Calculated properties

Calculations on Rh interstitial in hydrogenated amorphous silicon (a-Si:H, 10 at.% H) (Fermi level in the centre of the gap) with PBEsol on r²SCAN geometries (remark: not checked against measurements; a learned potential made the glass; no lower charge was tried) yield a thermodynamically stable charge state of 1 e.
Calculations on an B atom dissolved interstitially in amorphous TiB2 (initial guess: largest voids, structure relaxed, mean across sites) with r2SCAN meta-GGA (remark: not checked against measurements; a learned potential made the glass; the glass settled further at some sites) yield a solution energy with respect to elemental bulk B of -0.29 eV.
Calculations on a Ga atom (neighbours O at 1.84, 1.87 and 1.88 Å; H at 1.55 Å; nearest metal Zn at 3.04 Å; 1.55 Å from the defect) at interstitial H (charge -1; as H on metal; nearest metals Ga at 1.6 Å, Zn at 1.9 Å, Zn at 3.1 Å, In at 3.2 Å and In at 3.3 Å) in non-crystalline In–Ga–Zn oxide with [In]:[Ga]:[Zn] = 2:1:3 with r2SCAN meta-GGA (remark: not checked against measurements; a learned potential made the glass; usually not the lowest form at this charge; includes a lasting rearrangement of the glass; without the cell's charged background, about 0.2 eV higher per unit of positive charge; with the core hole its sign may differ) yield a Ga 1s binding energy shift in the initial-state approximation, relative to the Ga mean in the pristine film of 0.00 eV and a defect-induced initial-state shift in the Ga 1s binding energy of the same atom of 0.16 eV.
Calculations on the dissociation of adsorbed CH3NC(CH3)O into adsorbed CH3C(O)NCH2 and H on Co(0001) with harmonic transition-state theory on r²SCAN+rVV10//rev-vdW-DF2 (remark: the same calculation in rev-vdW-DF2 missed its lab check on barriers) yield a log10(k_f/s⁻¹) at 200 °C of 5.3, a log10(k_f/s⁻¹) at 300 °C of 6.6, a log10(k_f/s⁻¹) at 400 °C of 7.6 and a log10 of the site-normalized backward rate constant in s⁻¹ at unit coverages, 300 °C of 7.6.
With HSE06 hybrid DFT, we obtain for a Si dangling bond (backed by three Si, a centre of the Pb family) near the interface of SiO2 on Si0.75Ge0.25(110) strained to Si (0.7 Å into the Si0.75Ge0.25 from interface 2, total charge 0, reaction: Si-H + HF → Si-F + H2) (remark: one path at one site in one model; an end point may not be fully relaxed; the path dips below its start; the products have a lower arrangement; not checked against measurements) an energy change of the reaction (products minus reactants) of 0.12 eV.
Calculations on an O atom (neighbours Ga at 1.87 Å (which has 5 O), Ga at 2.11 Å (3 O), In at 2.23 Å (6 O), In at 2.30 Å (5 O); 2.84 Å from the defect) at an O vacancy holding one H (charge -1; as H on metal; the missing O was bonded to 3 In and 1 Ga; nearest metals Ga at 1.9 Å, In at 2.4 Å, In at 2.6 Å, In at 2.7 Å and In at 3.1 Å) in In-Ga-O in the amorphous phase (In:Ga at. ratio 1:1) with LAK on r²SCAN geometries (remark: such values missed their lab check; a learned potential made the glass; it may ionize in a larger cell; metals trap two of the electrons, and in HSE06 such forms are almost never as stable as charge +1; includes a lasting rearrangement of the glass) yield a ¹⁷O C_Q of 1.99 MHz and a quadrupole asymmetry parameter η of 0.63.
Calculations on the reaction MoOCl4(g) + 2 HCOOH(g) → Mo(s) + 2 CO2(g) + 1/2 O2(g) + 4 HCl(g) with rev-vdW-DF2 (remark: this method missed its lab check, putting depositions too far uphill) yield an E_elec(products) − E_elec(reactants) of 3.25 eV, a reaction Gibbs energy at 200 °C with all gaseous species at partial pressures of 1 bar of 0.74 eV, a reaction Gibbs energy at 300 °C with all gaseous species at partial pressures of 1 bar of 0.30 eV and a reaction Gibbs energy at 400 °C with all gaseous species at partial pressures of 1 bar of -0.14 eV.
Calculations on a single H dopant replacing a host atom 1.8 Å under the Rh(100) surface (H at the side of the vacancy, vacancy formation included) with rev-vdW-DF2 (remark: this method missed its lab check on pure metals) yield an energy to substitute H for Rh, with H from ½ H2(g) and Rh returned to Rh(s) of 1.20 eV and a segregation energy relative to the equivalent site 3.7 Å below the surface (negative if this site is favored) of -0.68 eV.
Calculations on the V_W–Br complex in cubic WN (Pm-3m, cubic) with PBEsol on rescaled r²SCAN geometries (remark: not checked against measurements; the lowest interstitial has a host atom off its site, which may take a high barrier to reach; in the undisturbed crystal it would dissolve less, bind to vacancies much more strongly and perhaps move faster; the small cell strains the interstitial, raising its energy) yield a log10 of the vacancy concentration per host atom required to trap 50% of the Br at 100 °C of -60.5, a log10 of the vacancy concentration per host atom required to trap 50% of the Br at 400 °C of -33.6 and a log10 of the vacancy concentration per host atom required to trap 50% of the Br at 800 °C of -21.1.
With r²SCAN molecular dynamics, we obtain for one impact of a neutral 5 eV Cl atom on bare amorphous InGaZnO4 (incident along the normal, aimed at a point 0.1 Å from the highest In atom, on a line that passes 1.69 Å from O at the top and 0.10 Å from In 1.2 Å below the top, slab at 0 K) (remark: one trajectory, not a mean; a learned potential made the glass) a residual kinetic energy of the retained atoms when the run ends at 236 fs of 2.36 eV, an end-of-run PE gain (after 236 fs) of 2.32 eV and an E_diss (damping into the surrounding solid, end of the 236 fs run) of 0.19 eV.
With HSE06 hybrid DFT, we obtain for the H_{i}-Y_{Zr} complex in monoclinic ZrO2 (P21/c, monoclinic) (charge +1, spin 1/2, about C1 symmetry, nucleus: Zr with 7 O at 2.06 to 2.31 Å, 2.13 Å from the atom with the most spin) (remark: a lower, rearranged state exists; the sign means little, as η is near 1) a quadrupolar coupling constant of ⁹¹Zr of -24.5 MHz and a η of 0.96.
With G0W0@ωB97X-D3(BJ)//ωB97X-D3(BJ), we obtain for gaseous PtI3 (name: platinum triiodide) (remark: not checked against measurements) a binding energy of occupied level 19 counted down from the HOMO, degenerate levels counted once of 13.5 eV, a binding energy of occupied level 20 counted down from the HOMO, degenerate levels counted once of 21.1 eV, a binding energy of occupied level 21 counted down from the HOMO, degenerate levels counted once of 21.5 eV and a binding energy of occupied level 22 counted down from the HOMO, degenerate levels counted once of 21.8 eV.
With PBEsol ΔSCF on HSE06 geometries, we obtain for a Si atom (bonded to 2 O at 1.64 to 1.68 Å, 1 C at 1.94 Å and 1 Si at 2.52 Å; 1.5 Å from the defect's centre; 0.9 Å into the amorphous SiO2 from the interface) at an O vacancy (charge 0; 2.2 Å into the amorphous SiO2 from the interface) in a stack of SiO2 on 4H-SiC(11-20) (remark: atoms' shifts narrowly missed their lab check; one small model of the interface; the frozen core made Si's shifts 12% too large in test molecules; includes this model's interface dipole) a Si 2p core-level shift relative to the mean binding energy inside defect-free 4H-SiC of 1.10 eV, a Si 2p core-level shift in the initial-state approximation, relative to the average for atoms inside the 4H-SiC in the absence of the defect of 0.77 eV and a core-hole relaxation contribution to the Si 2p chemical shift vs. the defect-free 4H-SiC interior average of 0.33 eV.
With LC-ωPBE-D3(BJ)/SMD//B3LYP-D4, we obtain for the aqueous cleavage of the Si-H bond of Si-H on the dimer of a nine-atom cage cut from Si(100) and capped with H (a cluster model of silicon) by HF2⁻ with NH4⁺ (explicit solvation by 3 extra waters, 1 molar etchant in preassociated form, associative channel) (remark: this method missed its lab check; the vibrations don't confirm a saddle) a Gibbs energy change at 25 °C on going from the separated reactants to transition state 1 (Si-F formation accompanied by 2 H transfers) of 94.2 kJ/mol.
With rev-vdW-DF2, we obtain for the band of the wag of AsH2 bonded to Ge (mixed with the bend of GeH bonded to Ge and two Si; rock of AsH2 bonded to Ge; one mode per cell) at the reacting site after the step AsH3(g) → AsH2* + H* (at two bonded surface atoms (bare Ge and bare Ge)) on Si(110) surface with all other sites capped by H (1.3 nm² per periodic cell) (remark: not checked against measurements; the product may have lower forms) an absolute IR intensity A per cell (E-field perpendicular to the surface) of 0.5 km/mol.
With r2SCAN meta-GGA, we obtain for a Zn atom (bonded to 4 O and 1 H; to 4 O without the defect; 1.99 Å from the defect) at an O vacancy holding one H (charge +1; as H on metal; the missing O was bonded to 2 Ga and 1 Zn; nearest metals Ga at 1.7 Å, Zn at 2.2 Å, Ga at 2.9 Å, Ga at 3.0 Å and Zn at 3.3 Å) in non-crystalline In–Ga–Zn oxide with [In]:[Ga]:[Zn] = 1:2:1 (remark: not checked against measurements; a learned potential made the glass; includes a lasting rearrangement of the glass; without the cell's charged background, about 0.2 eV higher per unit of positive charge; with the core hole its sign may differ) a Zn 1s binding energy shift in the initial-state approximation, relative to the Zn mean in the pristine film of 0.72 eV and a defect-induced initial-state shift in the Zn 1s binding energy of the same atom of 0.58 eV.
With r²SCAN ΔSCF on HSE06 geometries, we obtain for an added O atom (bonded to 1 H at 0.96 Å and 1 Si at 1.68 Å with an angle of 109°; 0.9 Å into the Si from the interface) at a Si dangling bond (backed by three Si, a centre of the Pb family) with added OH (charge 0; 0.7 Å into the Si from the interface) in a stack of Si4O5N2 on Si(001) (remark: atoms' shifts narrowly missed their lab check; one small model of the interface; includes this model's interface dipole) an oxygen 1s binding energy minus its average over the interior of the amorphous Si4O5N2 lacking the defect of -0.96 eV.
Calculations on the band of the C-C stretch of CH bonded to two C and Hf (the lower in wavenumber of 2 such; 2 modes per cell) at the reacting site after the step O-Hf(C5H5)2Cl* + H2O → O-Hf(C5H5)2(OH)* + HCl (earlier: HfCp2Cl2 binds at O-H and loses Cl as HCl) on Q³ α-cristobalite SiO2(101) surface (4.9 SiOH nm⁻²) (1.6 nm² per periodic cell) with r²SCAN+rVV10 (remark: such values missed their lab check in r2SCAN+rVV10; the product may have lower forms) yield a mean harmonic wavenumber weighted by IR intensity of 1153 1/cm and a vibrational wavenumber in the harmonic approximation with hydrogen exchanged for deuterium of 1094 1/cm.
With HSE06 hybrid DFT, we obtain for the Hf_{La}-Hf_{La} complex in hexagonal La2O3 (charge +1, spin 1/2, about C1 symmetry, nucleus: O with 1 Hf at 2.05 Å and 3 La at 2.39 to 2.46 Å, 2.05 Å from the atom with the most spin, mean of 2 alike) (remark: this charge is never the stable one; the sign means little, as η is near 1) a ¹⁷O nuclear quadrupole coupling e²Qq/h of 0.60 MHz and a η of 0.94.
With HSE06 hybrid DFT, we obtain for the Mn_{Ga}-Cd_{Ga} complex in wurtzite GaN (charge -1, spin 2, about Cs symmetry, nucleus: Ga with 4 N at 1.94 to 1.95 Å, 3.2 Å from the atom with the most spin, mean of 2 alike) a ⁶⁹Ga quadrupolar coupling constant C_Q of -4.45 MHz, a η of 0.48, a net spin within the atom's Voronoi cell of 0.008 electrons, a s contribution to the site's PAW-sphere spin magnetisation of 0.003 electrons, a p-projected spin magnetization within the atom's PAW sphere of 0.004 electrons and an integrated d spin density inside the atomic PAW sphere of 0.002 electrons.
Calculations on Ca transport along the coincidence interface of Rh(111) with α-Al2O3(0001), Al-terminated (3:1 supercell match, relative rotation 30°, with the strain (-2.2% and -2.2%) applied to Al2O3) with RPBE (remark: the same calculation in r2SCAN missed its lab check; an idealized interface; the cell's two interfaces act on each other across the thin layer) yield a segregation energy relative to the most stable site in bulk Rh (negative = favourable) of -2.21 eV.
With optB88-vdW//rev-vdW-DF2, we obtain for the reaction Cu(P(CH3)3)(acac)* → Cu(P(CH3)3)* + acac* on Al-terminated θ-CuAl2(001) precovered with 10.9 Al per nm² (1.83 nm² cell, acac: acetylacetonate) (remark: the same calculation in rev-vdW-DF2 missed its lab check on clean surfaces' barriers; the saddle has no imaginary mode on a rigid slab; an earlier saddle may be higher; the top lies below the separated reactants or products) a transition-state energy relative to the gas-phase reactant of -3.28 eV.
Calculations on the WSSe/WSSe bilayer (AbA BcB, bottom layer S-W-Se, top layer Se-W-S, both read upward) (biaxial strain ε = -4%, site order: bottom to top, uppercase = anion) with HSE06-D3(BJ) on r²SCAN+rVV10 geometries (remark: not checked against measurements) yield an electrostatic potential jump from the vacuum below to the vacuum above of -20.3 mV.
With r2SCAN meta-GGA, we obtain for an O atom (bonded to 2 In and 1 Ga; 2.62 Å from the defect) at interstitial H (charge -1; as a hydroxyl; nearest metals In at 2.5 Å, In at 2.5 Å, Zn at 2.5 Å, In at 2.8 Å and In at 3.0 Å) in amorphous In-Ga-Zn oxide (In:Ga:Zn = 4:1:1) (remark: not checked against measurements; a learned potential made the glass; metals trap two of the electrons, and in HSE06 such forms are almost never as stable as charge +1; includes a lasting rearrangement of the glass; without the cell's charged background, about 0.2 eV higher per unit of positive charge; with the core hole its sign may differ) an O 1s binding energy shift in the initial-state approximation, relative to the O mean in the pristine film of 0.24 eV and a defect-induced initial-state shift in the O 1s binding energy of the same atom of 0.16 eV.
With LAK on r²SCAN geometries, we obtain for an O atom (bonded to 1 Ga and 3 Zn; 3.83 Å from the defect) at interstitial H (charge +1; as a hydroxyl; nearest metals Zn at 2.3 Å, Zn at 2.4 Å, Zn at 2.5 Å, Ga at 2.8 Å and Zn at 2.8 Å) in amorphous In-Ga-Zn oxide (In:Ga:Zn = 1:3:6) (remark: such values missed their lab check; a learned potential made the glass) a ¹⁷O C_Q of -2.91 MHz.
With binary-encounter-Bethe (BEB) theory on G0W0 levels//ωB97X-D3(BJ), we obtain for gaseous Si(O)Me2 (name: dimethyloxosilicon) (remark: not checked against measurements) a k_iz (Maxwellian, T_e = 2 eV) of 1.9e-16 m³/s, a k_iz (Maxwellian, T_e = 3 eV) of 1.8e-15 m³/s, a k_iz (Maxwellian, T_e = 5 eV) of 1.3e-14 m³/s and a k_iz (Maxwellian, T_e = 10 eV) of 7.2e-14 m³/s.
Calculations on layered hexagonal ZnO with its layers held flat and S on 4.17% of the anion sites (fully relaxed Zn48O46S2 supercell) with DFT-LDA (remark: not checked against measurements) yield an E − E_wz of 145.0 meV per formula unit.
Calculations on the dissociation of adsorbed SiHF into adsorbed SiF and H on Pt(111) with rev-vdW-DF2 (remark: the saddle is mainly another motion than the bond's breaking) yield a r(Si···H) of the scissile bond in the transition structure of 1.53 Å, a transition-state imaginary-mode wavenumber with immobile slab atoms, sign dropped of 127 1/cm, a Bader charge on the adsorbate in the transition state (net) of 1.02 e and a change in forward activation energy on including zero-point energy of -0.03 eV.
With rev-vdW-DF2//r²SCAN+rVV10, we obtain for the reaction Hf* + 4 Cl* + dmpe(g) → Hf vacancy + HfCl4(dmpe)(g) (dmpe = 1,2-bis(dimethylphosphino)ethane) at a top Hf atom (originally bonded to 4 O and 3 Cl) on surface-chlorinated monoclinic HfO2(-111) (Cl coverage: 9.2 atoms/nm²) (1.31 nm² slab cell) (remark: not checked against measurements; includes the strain of a crowded layer; may include a rearrangement of the surface) an overall reaction energy, normalized per atom removed of -0.98 eV.
Calculations on the reaction Si-O + H2S → Si-SH + H-O of one molecule with one Si-O bond in phosphosilicate glass with one P to eight Si (modelled as Si32P4O74) (at one 1.61 Å bond picked as typical, with the attacked Si bonded to 4 O, and the leaving O to 2 Si at an angle of 158° to the bond) with PBE0-D3(BJ) on r²SCAN+rVV10 geometries (remark: the same calculation in r2SCAN+rVV10 missed its lab check on reaction energies; the glass is a bond-switching model) yield an E(product) − E(empty glass) − E(free molecule) of 0.88 eV.
With HSE06 hybrid DFT, we obtain for Li on Zn's site next to a vacancy of Zn in wurtzite ZnO (P63mc) (charge -1, spin 1, about C1 symmetry, nucleus: O with 2 Zn at 1.97 Å and 1 Li at 1.99 Å, with the most spin) an a_iso(¹⁷O) of -25.9 MHz, an anisotropic part b of the ¹⁷O hyperfine interaction (A∥ = a_iso + 2b) of -66.2 MHz, a ¹⁷O nuclear quadrupole coupling e²Qq/h of -14.7 MHz, a η of 0.24, a net spin within the atom's Voronoi cell of 0.914 electrons and a s contribution to the site's PAW-sphere spin magnetisation of 0.013 electrons.
With DD-PBE0 on HSE06 geometries, we obtain for Ta on Al's site in wurtzite AlN (P63mc) (charge +1, spin 1/2, about Cs symmetry, nucleus: N with 3 Al at 1.89 to 1.90 Å and 1 Ta at 2.03 Å, 2.03 Å from the atom with the most spin) an isotropic hyperfine parameter A_iso of ¹⁴N of -1.38 MHz, a ¹⁴N anisotropic hyperfine constant b (A∥ = a + 2b) of 2.74 MHz, a ¹⁴N nuclear quadrupole coupling constant of 0.55 MHz and a net spin within the atom's Voronoi cell of 0.062 electrons.